{"formula": "aluminum tantalate", "sg": "P2/c", "xc": "PBE", "density [g/cm³]": 7.29, "energy above competing phases [meV/atom]": 28, "cohesive energy [eV/atom]": 6.91, "experiment": "AlTaO4 (alumotantite, Pbcn): density = 7.47 g/cm³"}
{"formula": "Ag2RbSbTe4", "sg": "I-42m", "xc": "r2SCAN+rVV10", "density [g/cm³]": 5.54, "energy above competing phases [meV/atom]": 113, "cohesive energy [eV/atom]": 2.74}